Computed values

Within DFT (r2SCAN), ZrSi2O6 [C2/c] is found to have a magnetization M of 0.00 μB/atom.
Within DFT (r2SCAN), monoclinic SrScRhS₄ [#11] is found to have a mean atomic volume of 22.4 Å³ per atom.
WGa9 [Cmme] was studied in DFT (r2SCAN), where its theoretical density equals 6.67 g/cm3, its energy above the convex hull of competing phases equals 61 meV/atom, its cohesive energy Ec equals 3.34 eV atom⁻¹ and its density of states at the Fermi level equals 0.23 per eV per atom.
Within r²SCAN+rVV10, orthorhombic Li₅AsO [#40] is found to have a bulk elastic modulus of 43 GPa.